Calculated properties

| compound | symmetry | method | remark | hole effective mass (harmonic mean over directions) [m_0] |
|---|---|---|---|---|
| monoclinic Sn$_{3}$Ge$_{3}$S$_{3}$Te$_{2}$Se | Cm | LDA | doubtful | 0.221 |